Calculated properties

Crystal & Symmetry & System & Functional & Remark & Result \\
\hline
bixbyite In$_2$O$_3$ & - & Mo incorporated on the In sublattice, C2 In site, +2 charge, spin-polarized with 1 unpaired electron(s), phonon–carrier scattering neglected & r2SCAN + T-matrix and Boltzmann transport & this method missed its lab check on dopants that give free carriers; the defect's scattering is probably a little low; leaves out scattering by the defect's spin or reorientation & threshold defect concentration (lowering the lattice thermal conductivity at 300 K by 10%) 9.9e+19 cm⁻³ \\
rhombohedral ZnInGaO$_4$ & R3m, No. 160 & Mn incorporated on the Zn sublattice, ordered approximant, +3 charged defect, 2 unpaired e⁻, excl. free-carrier scattering, directional avg. & HSE06 (partly with r2SCAN force constants) + T-matrix and Boltzmann transport & the same calculation in r2SCAN missed its lab check on dopants that give free carriers; the defect's scattering is probably a little low; leaves out scattering by the defect's spin or reorientation; the real, disordered material conducts heat much less well & threshold defect concentration (lowering the lattice thermal conductivity at 300 K by 10%) 1.2e+19 cm⁻³; threshold defect concentration (lowering the lattice thermal conductivity at 300 K by 50%) 2.8e+20 cm⁻³ \\
zinc-blende GaSb & F-43m & Cu on Ga's site, charge -2, no free-carrier scattering & r2SCAN + T-matrix and Boltzmann transport & this method missed its lab check on dopants that give free carriers; the defect's scattering is probably a little low & threshold defect concentration (lowering the lattice thermal conductivity at 300 K by 10%) 5.1e+19 cm⁻³; threshold defect concentration (lowering the lattice thermal conductivity at 300 K by 50%) 7.8e+20 cm⁻³ \\
wurtzite GaN & P63mc & B on N's site, charge -1, 1 unpaired electron, no free-carrier scattering, averaged over directions & HSE06 (partly with r2SCAN force constants) + T-matrix and Boltzmann transport & the same calculation in r2SCAN missed its lab check on dopants that give free carriers; the defect's scattering is probably a little low; leaves out scattering by the defect's spin or reorientation; the change in the bonds probably reaches beyond the atoms calculated; from a small supercell, whose images affect the defect strongly & threshold defect concentration (lowering the lattice thermal conductivity at 300 K by 10%) 4.3e+18 cm⁻³; threshold defect concentration (lowering the lattice thermal conductivity at 300 K by 50%) 5.6e+19 cm⁻³ \\